Ba8GaFe3Se4 [Cm] by PBEsol+DMFT → calculated bandgap energy 0.00 eV
Pb2SeO4F2(110) surface [C2/c], 8.7 Å thick film by HSE06 → valence band maximum below the vacuum level 6.88 eV
GaSBr [Pmn2_1], two-dimensional (2D) nanosheet, 1 monolayer by HISS+SOC → valence band maximum below the vacuum level 7.95 eV
hexagonal LaBr3 [P6_3/m], oxygen incorporated on the bromine sublattice (O_Br), 16.7% O doping by r²SCAN → net spin magnetisation per cell 1 Bohr magnetons, largest on-site spin moment 0.399 Bohr magnetons
CaAg2GeSi(100) surface [I4mm], 4.3 Å thick film by GGA-PBEsol → density of states N(E) averaged over approximately EF ± 0.2 eV 0.572 states/eV per atom
tetragonal Cu3AsS4, nitrogen incorporated on the sulfur sublattice (N_S), 1 out of 16 by r²SCAN → density of states N(E) averaged over approximately EF ± 0.4 eV 0.331 states/eV per atom
Mn2ZrWO8(010) surface [Cmmm], 7.0 Å thick film by HSE06 (remark: not the ground state) → electron affinity 4.91 eV
ZrTiPdIn [P4mm], (110) surface, 6.4 Å film by GGA-PBEsol → surface energy γ 1.52 J m-2